Calculated properties

When the gas-phase reaction Ge(dmamp)2 + NH3 → Ge(NH2)(dmamp) + Hdmamp (dmamp: 1-dimethylamino-2-methyl-2-propoxo) is calculated with r2SCAN-D4//PBE0-D3(BJ) (remark: not checked against measurements; the barrier from the reactants' complex may be much higher), the activation enthalpy at 298 K (one step, from separated reactants) is 78.2 kJ/mol. When the gas-phase oxidative addition of HI to Co(CO)3 to form CoHI(CO)3 is calculated with PW6B95-D3(BJ)//ωB97X-D3(BJ) (remark: the same calculation in ωB97M-V missed its lab check on activation energies), the activation enthalpy at 298 K (from separated reactants, doublet path) is -25.1 kJ/mol. When the gas-phase reaction Nb(CH3O)5 → Nb(CH3O)3(HCHO) + CH3OH is calculated with RPBE//PBE0-D3(BJ) (remark: the same calculation in ωB97M-V missed its lab check on main-group barriers), the activation enthalpy at 298 K (one step) is 164.6 kJ/mol. We ran ωB97M-V//ωB97X-D3(BJ) on the gas-phase protolysis Pt(MeCp)(CH3)3 + HN(CH3)2 → Pt(N(CH3)2)(MeCp)(CH3)2 + CH4 (remark: this method missed its lab check on activation energies) and found that its activation enthalpy at 298 K (from separated reactants, singlet path) is 187.3 kJ/mol. We ran PBE0-D3(BJ) on the gas-phase reaction Ta(NtBu)(NEtMe)3 + SiH4 → Ta(NtBu)H(NEtMe)2 + SiH3(NEtMe) (remark: not checked against measurements; the saddle lies below the separated products) and found that its activation enthalpy at 298 K (one step, from separated reactants) is 32.8 kJ/mol and its activation entropy at 298 K and 1 bar (one step, from separated reactants) is -177 J/(mol K). When the bimolecular gas-phase insertion step SiCl2 + SiH2I2 → SiH2ISiCl2I is calculated with r2SCAN-D4//ωB97X-D3(BJ) (remark: the same calculation in ωB97M-V missed its lab check on activation energies), the activation enthalpy at 298 K (from separated reactants, singlet path) is 9.7 kJ/mol. We ran CCSD(T)//ωB97X-D3(BJ) on the gas-phase oxidative addition CuCp + NH3 → CuH(NH2)Cp (remark: the same calculation in ωB97M-V missed its lab check on activation energies; a large T1 diagnostic; its basis overbinds saddles with such heavy atoms, so the barrier is probably too low) and found that its activation enthalpy at 298 K (from separated reactants, triplet path) is 235.2 kJ/mol. When the gas-phase reaction MoOF4 + Si(OH)3(Si(OH)3) → MoO(Si(OH)3)F3 + SiF(OH)3 (second reactant: a molecular model of an oxygen vacancy, which is an Si-Si bond; surface modeled: silica) is calculated with PBE0-D3(BJ)//ωB97X-D3(BJ) (ωB97X-V for some structures) (remark: not checked against measurements; another of the model's groups binds in the highest saddle, which may lie too low), the activation enthalpy at 298 K (from separated reactants, singlet path) is 61.3 kJ/mol.